Mo2Se3Te in P3m1 (+0.5% uniaxial strain along [11-20]) was studied in vdW-DF-C09 (remark: doubtful), where its electron effective mass m* equals 0.57 m_0.